{"formula": "clean a-HfO₂ surface", "case": "methoxo(methyl)bis(methylcyclopentadienyl)hafnium adsorbed, slab cell with a surface area of 1.19 nm²", "xc": "transition-state theory on HSE06-D3(BJ)//r2SCAN+rVV10", "remark": "not checked against measurements; crowded by its periodic images; one patch of a glass that a learned potential made; the adsorbed molecule has a nearly broken bond", "Ea(molecular desorption, 250 °C) in the Arrhenius rate law [eV]": 2.96, "log10 of the molecular desorption rate constant in s⁻¹ at 150 °C": -14.9, "log10 of the molecular desorption rate constant in s⁻¹ at 250 °C": -8.2, "log10 of the molecular desorption rate constant in s⁻¹ at 350 °C": -3.6, "log10 of the molecular desorption rate constant in s⁻¹ at 450 °C": -0.3}